Computed values

We ran r2SCAN on rhombohedral Na3 O8 Pd1 Sc3 in R-3m and found that its valence-band separation Ev1 − Ev2 is 0.10 eV. We ran r2SCAN on cubic Br1 Nb1 S1 in F-43m and found that its calculated Eg (direct) is 0.84 eV. When C30H18O6 in P-1 is calculated with r2SCAN+rVV10, the dE_g/dP is -94.4 meV/GPa, the calculated hydrostatic deformation potential of the gap (dE_g/dlnV) is 1.08 eV, the calculated direct-gap volume deformation potential aV is 1.12 eV and the bulk modulus (K) is 11.4 GPa. We ran r2SCAN+U on orthorhombic Ba1 F4 Ni1 in Cmc21 and found that its energy above hull (E_hull) is 2 meV per atom and its calculated density is 5.16 g/cm³. We ran r2SCAN on NaBa3Gd3Si6O20 in Ama2 and found that its conduction-band density-of-states effective mass is 25 m_0, its effective density of states in the conduction band at 300 K is 3.1e+21 per cm³, its energy separation to the next conduction band of the same spin is 0.01 eV, its valence-band hole effective mass is 42 m_0, its hole DOS mass mdh is 14 m_0 and its VB effective density of states at 300 K is 1.3e+21 per cm³. We ran r2SCAN+rVV10 shifted to the HSE06 gap on monoclinic La1 Rb3 Se6 U2 in C2/m and found that its n (λ = 589 nm, E at 20° to b) is 1.70, its index of refraction at 589 nm along a principal axis tilted 20° from a is 1.73 and its refractive index n for 589 nm light polarised normal to (001) is 2.22. When tetragonal Ga1 Pt5 Sn1 in P4/mmm is calculated with r2SCAN, the platinum 5d density of states at the Fermi energy per eV per platinum atom is 0.49, the gallium 4s density of states at the Fermi energy per eV per gallium atom is 0.096, the gallium 4p density of states at the Fermi energy per eV per gallium atom is 0.12, the tin 5s density of states at the Fermi energy per eV per tin atom is 0.021 and the tin 5p density of states at the Fermi energy per eV per tin atom is 0.26. We ran r2SCAN+rVV10 on monoclinic As1 Cu1 Se2 in Cm and found that its calculated electronic band gap is 0.00 eV. We ran r2SCAN+rVV10 on triclinic Ag2 Cl8 Rb1 V1 in P-1 and found that its conduction-band density-of-states effective mass is 9.3 m_0, its effective density of states in the conduction band at 300 K is 7.1e+20 per cm³, its energy separation to the next conduction band of the same spin is 0.19 eV, its valence-band hole effective mass is 2.3 m_0, its hole DOS mass mdh is 5.9 m_0 and its VB effective density of states at 300 K is 3.6e+20 per cm³. We ran r2SCAN+U shifted to the HSE06 gap on monoclinic Cu2 F9 Ni1 in C2 and found that its long-wavelength limit of the optical refractive index n∞ is 1.94, its electronic part of the relative permittivity (εel) is 3.78, its real part of the complex refractive index at 589 nm is 2.10, its birefringence Δn at long wavelengths is 0.035, its birefringence at a wavelength of 589 nm is 0.048 and its reciprocal dispersive power is 7.3. When orthorhombic Ba1 In4 Sn2 in Cmmm is calculated with r2SCAN, the density of states at the Fermi energy including spin-orbit interaction is 0.45 per eV per atom. We ran r2SCAN+U on monoclinic Br12 Ce2 Rb5 in C2/m and found that its cerium 5d density of states at the Fermi energy per eV per cerium atom is 0.024, its cerium 4f density of states at the Fermi energy per eV per cerium atom is 3.59 and its bromine 4p density of states at the Fermi energy per eV per bromine atom is 0.15. When Pt3Se4 in Fd-3m is calculated with r2SCAN, the number of electrons in occupied 5d states per Pt atom is 8.7, the occupied Pt 5d band center relative to the Fermi level is -3.96 eV, the number of electrons in occupied 4p states per Se atom is 4.3 and the occupied Se 4p band center relative to the Fermi level is -4.72 eV. When trigonal Ag7 Au3 Sn1 in P3m1 is calculated with r2SCAN, the ΔEf is 0.03 eV/atom. We ran r2SCAN on orthorhombic Hf1 Zn6 Zr5 in Cmmm and found that its average Bader charge of Hf is 1.05 e, its average Bader charge of Zr is 1.10 e and its average Bader charge of Zn is -1.09 e. We ran r2SCAN on BaZnAm2S5 in I4/mcm and found that its magnitude of e²qQ/h at the Zn site is 8.57 MHz and its highest nuclear quadrupole resonance frequency of zinc is 2.57 MHz. We ran r2SCAN+SOC on triclinic Sn4 Sr1 Te6 in P1 and found that its VB spin splitting is 83 meV and its spin-orbit-induced spin splitting in the conduction band is 70 meV. When orthorhombic Ba6 In1 Sn2 in Immm is calculated with r2SCAN, the ΔEf is -0.56 eV/atom. When rhombohedral Co1 Ir3 Y2 in R-3m is calculated with r2SCAN, the yttrium 4d density of states at the Fermi energy per eV per yttrium atom is 0.28, the cobalt 3d density of states at the Fermi energy per eV per cobalt atom is 0.84 and the iridium 5d density of states at the Fermi energy per eV per iridium atom is 0.46. We ran r2SCAN on tetragonal Hf2 Ni9 Zr1 in P4/mmm and found that its shortest Hf–Ni bond length is 2.61 Å, its nearest-neighbour Ni–Ni distance is 2.61 Å and its shortest Zr–Ni bond length is 2.62 Å. When tetragonal Au1 Ga5 Mg1 in P4/mmm is calculated with r2SCAN, the density of states at the Fermi energy including spin-orbit interaction is 0.37 per eV per atom. We ran HSE06 on VO2 in P-1 and found that its largest sphere-integrated V moment magnitude is 1.45 μB. We ran r2SCAN on monoclinic C3 Hf2 Zr2 in C2/m and found that its reflectance at a wavelength of 450 nm is 40 %, its reflectance at a wavelength of 550 nm is 42 %, its reflectance at a wavelength of 633 nm is 40 % and its reflectance at a wavelength of 650 nm is 40 %. When triclinic C6H13Cl2CoN5O4 in P-1 is calculated with r2SCAN+rVV10, the number of electrons in occupied 2p states per N atom is 3.2, the band center ε_2p − E_VBM of occupied N states is -5.74 eV, the number of electrons in occupied 1s states per H atom is 0.5, the band center ε_1s − E_VBM of occupied H states is -7.85 eV, the number of electrons in occupied 3p states per Cl atom is 5.7 and the band center ε_3p − E_VBM of occupied Cl states is -2.31 eV.